formula & symmetry & method & remark & formation energy [eV per atom] \\
\hline
InAlO3 & R3c & PBEsol+D3(BJ) & doubtful: it includes the strain energy of another functional's geometry & -2.4 \\
NaRhS2 & P-3m1 & hybrid DFT (HSE06) & - & -1.0 \\
Co6Ni7Cu & P3m1 & PET-OMat-S (machine-learned potential) & - & 0.0 \\
Ta10W8CoRu & I4/mmm & DFT (r2SCAN) & - & -0.1 \\
CdMg3Zn2Te6 & Cm & SevenNet-l3i5+D3(BJ) (machine-learned potential) & - & -0.6 \\
In6TaVO8 & Pmm2 & DFT (PBEsol) & - & -1.6 \\
TaNi2Al2Ge & I4/mmm & hybrid DFT (HSE06) & - & -0.5 \\
Ca4TeSF4 & Cmmm & optB88-vdW & doubtful: it includes the strain energy of another functional's geometry & -3.3 \\